| crystal | functional | remark | z_TS − z_top(clean) for the lowest-barrier hop [angstrom] | absolute value of the Hirshfeld-projected spin moment on the adatom, easiest-hop TS [μ_B] |
|---|---|---|---|---|
| one Mo atom coadsorbed with 0.25 monolayer of S on Co(0001) | RPBE | the added element's arrangement is assumed | 0.12 | 0.62 |